Computed values

r²SCAN+rVV10 run on Ag5Ni3 [#10] finished: density of states within about 0.2 eV of the Fermi level = 0.671 states/eV per atom
WC run on CaNiO2 [P4/mmm] finished: density of states within about 0.2 eV of the Fermi level = 0.579 states/eV per atom, mean Fermi velocity = 2.437 10⁵ m/s, spin polarisation near the Fermi level = -50.24 %, largest spin moment on one atom = 0.326 μB